DFT results

formula; case; theory; remark; energetically favored charge state for a Fermi energy at the top of the bixbyite In2O3 valence band [e]; stable charge state with the Fermi level at the conduction band minimum of bixbyite In2O3 [e]
V_O–H complex near the a-Al2O3/bixbyite In2O3(001) interface; 0.0 Å into the amorphous Al2O3 from interface 2; TASK; "one site in one model; shallow levels aren't counted; the passivant doesn't stay bonded at the defect; includes a wider rearrangement of the stack; its depth differs with its charge"; 3; 1